r2SCAN predicts that MnFe2Co in P2/m (+1% biaxial strain in the (001) plane) has a net magnetic moment of 2.60 μB/atom.

WC predicts that monoclinic NbVSe<sub>5</sub> in Cm has a net magnetic moment of 0.11 μB/atom.

LDA predicts that Ta2Cr3NbC6 in Pmmm (+0.75% uniaxial strain along [010]) has a net magnetic moment of 0.39 μB/atom.

PBEsol predicts that rhombohedral CaCo<sub>4</sub>O<sub>8</sub> in R-3m (ε_[0001] = -1%, uniaxial) has a net magnetic moment of 0.15 μB/atom.

PBE+U predicts that tetragonal AgZnVO<sub>4</sub> in P4<sub>1</sub>22 has a net magnetic moment of 0.00 μB/atom.

PBE+U predicts that orthorhombic KNaCrF₅ in Cmcm, orthorhombic has a net magnetic moment of 0.38 μB/atom.

r2SCAN predicts that monoclinic CaFeF<sub>5</sub> in P2<sub>1</sub>/c has a net magnetic moment of 0.00 μB/atom.

LDA predicts that monoclinic MnBiS<sub>3</sub> in C2/m has a net magnetic moment of 0.00 μB/atom.